Calculations on Ga<sub>3</sub>In<sub>3</sub>Sb<sub>2</sub>As<sub>2</sub>P<sub>2</sub> (space group Cm, monoclinic) with DFT-r2SCAN (remark: doubtful: the gap is so narrow that the bands may be inverted) yield an electron effective mass of 0.04 m₀. Calculations on TiW<sub>2</sub>S<sub>5</sub>Te (space group Cm, monoclinic) with r²SCAN+D3(BJ) (remark: doubtful: the gap is so narrow that the bands may be inverted) yield an electron effective mass of 1.43 m₀. Calculations on B<sub>4</sub>PAsSb<sub>2</sub> (space group Pmm2, orthorhombic) with DFT (LDA) (remark: doubtful: the gap is so narrow that the bands may be inverted) yield an electron effective mass of 0.33 m₀. With mTASK, we obtain for ZnSiN<sub>2</sub> (space group P3m1, trigonal) an electron effective mass of 0.26 m₀.